Simulation summary

Crystal; Symmetry; Case; Method; Remark; Result
ordered Hf0.25Zr0.75O2; P-4m2; biaxially strained by +1.5% in the (001) plane, cell otherwise fixed; PET-OMat-S (machine-learned potential); -; "energy difference ΔE with respect to the unstrained lattice 8.809 meV per atom; average of the two in-plane principal stresses (tension taken as positive) 7.899 GPa"
LaNb2O8Y; P2; biaxially strained by +1.5% in the (100) plane, cell otherwise fixed; PET-OMat-S (machine-learned potential); -; "energy difference ΔE with respect to the unstrained lattice 5.413 meV per atom; average of the two in-plane principal stresses (tension taken as positive) 4.166 GPa"
GeSi3O8; Immm; +1.5% biaxial strain in the (001) plane; GGA-PBEsol; -; "energy difference ΔE with respect to the unstrained lattice 8.415 meV per atom; average of the two in-plane principal stresses (tension taken as positive) 11.12 GPa"
AgAuCu2La4Se8; P2; +3% [010] uniaxial strain, lateral dimensions fixed; PET-OMat-S (machine-learned potential); -; "energy difference ΔE with respect to the unstrained lattice 3.618 meV per atom; axial stress under uniaxial loading (tensile positive) 1.497 GPa"
Ga2TeSe; R3m; +2.25% uniaxial strain along [1-100], other dimensions held; PBE+D3(BJ); -; "energy difference ΔE with respect to the unstrained lattice 3.297 meV per atom; axial stress under uniaxial loading (tensile positive) 1.694 GPa"
AlIMgSe2; P2/m; +5.4% [001]/[010] shear strain; PET-MAD-S 1.6 (machine-learned potential); -; "energy difference ΔE with respect to the unstrained lattice 3.355 meV per atom; shear stress 0.721 GPa"
Cd2STe2Zn; Imm2; biaxial ε∥ = +1%, (001) plane; PBE+D3; -; "energy difference ΔE with respect to the unstrained lattice 0.507 meV per atom; average of the two in-plane principal stresses (tension taken as positive) 0.460 GPa"
BaHf2O6Sr; P4/mmm; biaxial ε∥ = +1.5%, (001) plane; r²SCAN; doubtful; energy difference ΔE with respect to the unstrained lattice 7.337 meV per atom